GGA-PBE predicts that Bi substituting for Si in PtPdGeSi (Pmn21) (12.5% Bi) has an electronic DOS in a window of about ±0.4 eV centered on the Fermi energy of 0.303 states/eV per atom.
AM05 predicts that a (001)-oriented slab of AuNiSn (~12 Å thick, outermost Sn replaced by Pb) has a calculated band gap Eg of 0.00 eV.